Calculated properties

At the r2SCAN+rVV10 level, Zr2BiO2(10-10) (space group P-3m1) (remark: perhaps lowered by a distortion) shows a surface energy σ of 0.75 J/m². According to RPA on RPBE's orbitals, for PBEsol's lowest face, HfGeTe (space group P4/nmm) has an E_surf (RPA) of 0.32 J/m². At the HSE06 level, Na4HfSe4 (space group P42/nmc) shows a calculated band-gap energy of 3.22 eV. At the r2SCAN level, FeSi2 (space group Cmce) (no spin) shows a calculated minimum vertical gap between the valence and conduction bands of 1.02 eV. When FeSi2 (Cmce) is measured, the smallest direct gap is 0.83 eV. At the r2SCAN+rVV10 level, In5P3S3 (space group Pmm2) shows a calculated band-gap energy of 1.14 eV. According to PBEsol, PtMo24W7 (space group Fm-3m) has a ρ_calc of 12.75 g/cm³, an energy relative to competing phases of 35 meV per atom and a density of states at the Fermi energy of 0.73 per eV per atom. At the r2SCAN level, NiSc4Ge8(112) (space group Pmm2) (non-spin-polarized) shows a surface energy σ of 1.08 J/m². According to r2SCAN, NbZr2Si2(301) (space group P4/mbm) has a surface energy σ of 2.38 J/m².